Crystal & System & Theory & Average distance between the defect O and its 3 neighbouring Ga atoms in a supercell of 64 lattice sites sampled at a single k-point [Å] \\
\hline
zincblende GaAs & oxygen–zinc complex (O_As–Zn_Ga), defect charge 0, point group C3v & RPBE at r²SCAN's lattice & 2.042 \\